Formula	Symmetry	Case	Functional	Result
B2 FeSi	-	ε_biax = +2% in the (111) plane	r2SCAN	V/N 10.4 Å^3/atom
IrCuAl2	#187	-	HSE06	ΔEf -0.44 eV per atom
LaCuTe	P-6m2	-	PBEsol	lowest ω_opt(Γ) (< 0 if imaginary) -41.33 cm^-1
vacancy-ordered double perovskite Rb2PtBr6	-	-	DD-r2SCANH	calculated min. direct gap 3.366 eV